Formula & Symmetry & Theory & Remark & Result \\
\hline
GeSc$_2$ & P4/nmm, No. 129 & SOGGA & - & density of states within about 0.4 eV of the Fermi level 0.914 states/eV per atom \\
AgCu$_5$Ti$_4$ & Cmmm, No. 65 & r²SCAN & doubtful: the cell and its end members may not have kept one structure & energy of mixing from Ti2Cu3 and Ti2Ag3 in the I4/mmm structure 39.73 meV/atom \\